Formula; Symmetry; Method; Result; experimental value
triclinic ScCr3Se4S2; P-1; r2SCAN; "density 4.71 g/cm³; energy above competing phases 23 meV/atom; cohesive energy 4.22 eV/atom"; -
rhombohedral Ca(OH)2; R-3m; r2SCAN+rVV10; "density 2.19 g/cm³; energy above competing phases 25 meV/atom; cohesive energy 4.54 eV/atom"; "Ca(OH)2 (P-3m1): cohesive energy 4.3487 eV per atom (298 K, standard enthalpy of atomisation); Ca(OH)2 (phase not stated): density 2.24 g/cm³ (hexagonal)"
orthorhombic titanium copper phosphide (TiCu2P); Cmcm; r2SCAN; "density 6.73 g/cm³; energy above competing phases 28 meV/atom; cohesive energy 4.59 eV/atom; states at Fermi level 0.55 per eV per atom"; -
orthorhombic ZrSBr; Pmmn; rev-vdW-DF2; "density 4.67 g/cm³; energy above competing phases -2 meV/atom; states at Fermi level 0.39 per eV per atom"; -
Hf2S3; R3m; r2SCAN; "density 7.27 g/cm³; energy above competing phases 156 meV/atom; cohesive energy 5.93 eV/atom; states at Fermi level 0.31 per eV per atom"; -
cubic AgAu2Zn intermetallic; Fm-3m; PBEsol; "density 14.57 g/cm³; states at Fermi level 0.27 per eV per atom"; -
rhombohedral barium platinum bismuth iodide (Ba3Pt2Bi2I); R-3m; r2SCAN+rVV10; "density 8.16 g/cm³; energy above competing phases -18 meV/atom; cohesive energy 4.37 eV/atom; states at Fermi level 0.19 per eV per atom"; -
tetragonal rhodium iridium beryllium boride (RhIrBeB2); P4/nmm; HSE06; density 11.16 g/cm³; -
hexagonal zirconium rhodium silicide (ZrRh6Si4); P-6m2; r2SCAN; "density 8.81 g/cm³; cohesive energy 6.15 eV/atom; states at Fermi level 0.338 per eV per atom"; -
triclinic lutetium gallium zirconium fluoride (Lu3GaZr2F20); P1; r2SCAN; "density 4.64 g/cm³; energy above competing phases 50 meV/atom; cohesive energy 5.70 eV/atom"; -
Li6BeO4; P42/nmc; r2SCAN; "density 2.23 g/cm³; energy above competing phases 24 meV/atom; cohesive energy 4.38 eV/atom"; -
tetragonal magnesium chromium molybdenum oxide (MgCrMoO4); P4122; r2SCAN+U; "density 5.00 g/cm³; energy above competing phases 4 meV/atom"; -